First-principles data

Crystal  Case  Functional  Remark  Distance from Rh to its nearest atom [Å]
added rhodium atom in densified amorphous SiO₂  charge 0, mean over cells' lowest sites  r²SCAN  this method missed its lab check; the glass is a bond-switching model  1.97
interstitial Rh in amorphous As₂Se₃  charge -1, mean over cells' lowest sites  r²SCAN  this method missed its lab check; a learned potential made the glass; the guest binds to a flaw of the glass in some cells  2.40
an extra Rh atom in amorphous Nb2O5  charge +2, mean over cells' lowest sites  r²SCAN  this method missed its lab check; a learned potential made the glass  2.00
interstitial Rh in amorphous Si₄O₅N₂  charge 0, mean over cells' lowest sites  r²SCAN  this method missed its lab check; a learned potential made the glass  2.03